DFT results

Calculations on the O-site F dopant in amorphous InGaZnO (In/Ga/Zn = 5/1/6) (at an O site originally bonded to In at 1.99 Å, In at 2.19 Å, In at 2.20 Å, In at 2.24 Å) with HISS (remark: a learned potential made the glass; not checked against measurements; one site in one model) yield a Fermi level, counted upwards from the conduction band minimum, at which the ion takes two electrons and parts into a neutral O vacancy and a distant ion (charge +1) of -0.23 eV.
With LC-ωPBE-D3(BJ)/SMD//B3LYP-D4 with no outer waters, we obtain for aqueous complex formation ([Ce(C5H7O2)(H2O)7]^2+ + C5H7O2^- = [Ce(C5H7O2)2(H2O)4]^+ + 3 H2O) (ligand, in any protonation state: acetylacetonate) (remark: the same calculation in ωB97M-V/SMD missed its lab check; the method's mean absolute error on like measurements is 10.4 log units) a log10 of the complex formation constant at 25 °C of 12.5.
With optB88-vdW//rev-vdW-DF2, we obtain for the loss of one H atom from adsorbed CH3OH to the Ru(0001) surface, leaving CH3O* and H*, at a C2H5 precoverage of 5.9 per nm² (1.02 nm² cell) (remark: the same calculation in rev-vdW-DF2 missed its lab check on clean surfaces' barriers) an Ea from the adsorbed reactant of 0.87 eV, a reverse activation energy relative to the separately adsorbed products of 1.19 eV and an Ea,app (from the gas-phase reactant) of 0.48 eV.
With r²SCAN, we obtain for an O atom (bonded to 2 In and 1 Ga; 3.46 Å from the defect) at interstitial H (charge -1; as a hydroxyl; nearest metals Ga at 2.4 Å, Ga at 2.5 Å, Zn at 2.5 Å, In at 2.7 Å and In at 2.7 Å) in amorphous In-Ga-Zn-O (In:Ga:Zn = 3:2:1) (remark: not checked against measurements; a learned potential made the glass; it may ionize in a larger cell; metals trap two of the electrons, and in HSE06 such forms are almost never as stable as charge +1; without the cell's charged background, about 0.2 eV higher per unit of positive charge; with the core hole its sign may differ) an O 1s binding energy shift without final-state effects, relative to the O average in the defect-free film of -0.62 eV and an initial-state ΔBE(O 1s) vs. the same atom without the defect of -0.18 eV.